DFT results

Fe3Co4Pt3 (space group P3m1) by PBEsol+DMFT -> largest screened d-shell local moment in the paramagnetic phase 2.036 Bohr magnetons, highest instantaneous on-site magnetic moment of the d electrons 2.533 Bohr magnetons, quasiparticle mass enhancement 2.844
BiCrCl6 (space group C2), same cell size and shape as BiCrBr6 by PBEsol+DMFT -> largest screened d-shell local moment in the paramagnetic phase 3.052 Bohr magnetons, highest instantaneous on-site magnetic moment of the d electrons 3.209 Bohr magnetons